Simulation summary

* AuCu5Sn5Bi in #1: HSEsol density of states N(E) averaged over approximately E_F ± 0.4 eV 0.324 states/eV per atom